First-principles data

At the r²SCAN+rVV10 level, BaHfTe4 (barium hafnium telluride) in C2/m, No. 12 shows a mass density of 6.93 g cm⁻³, an energy above the convex hull of competing phases of 157 meV per atom, a cohesive energy of 4.20 eV atom⁻¹ and a N(EF) of 0.39 per eV per atom. At the r2SCAN level, LuBi2AuO4 (lutetium bismuth gold oxide) in P4/mmm, No. 123 shows an electron Fröhlich coupling constant α of 1.07, a Fröhlich polaron binding energy for electrons of 39.2 meV, a Fröhlich coupling constant for holes of 0.93, a Fröhlich polaron binding energy for holes of 34.6 meV, a mean LO-phonon energy ELO of 36 meV and a high-frequency dielectric constant ε∞ used in the polaron model of 9.11.